Calculated properties

a learned potential, harmonic, on a structure that the potential relaxed and DFT didn't run on LiVMo3O12 (space group R3) finished: lowest Γ-point optical phonon frequency from a machine-learned potential (negative if imaginary) = 59 cm⁻¹, MLIP highest zone-center phonon frequency without the non-analytical correction = 989 cm⁻¹, phonon ω_min over cell-doubling q (ML potential, < 0 if imaginary) = -42 cm⁻¹, wavenumber of the largest imaginary mode from a machine-learned force field (written as negative, 0 if absent) = -42 cm⁻¹, phonon ω_max (MLIP) = 990 cm⁻¹
r²SCAN run on LiIn2 (space group I4/mmm) finished: average volume per atom = 22 Å3/atom
r2SCAN+rVV10 run on lutetium sulfide (space group Pnma) finished: ΔEf = -2.3 eV atom⁻¹
r²SCAN run on ZrOTe (space group P4/nmm) finished: average volume per atom = 21 Å3/atom
an independent-particle absorption spectrum (r2SCAN+rVV10, shifted to HSE06's gap) run on CsZnPSe4 (space group I222) finished: Δn at 589 nm = 0.217, real refractive index (589 nm) = 2.23, theoretical optical absorption edge minus bandgap = 0.34 eV
r²SCAN run on BaLa4Ti4O15 (space group P-3c1) finished: net magnetization = 0.0 μ_B/atom
r²SCAN run on Li2BiInS4 (space group P2/m) finished: ΔEf = -1.0 eV atom⁻¹
GGA-PBEsol run on Pd4AgInSi (space group P4/mmm) finished: average volume per atom = 16 Å3/atom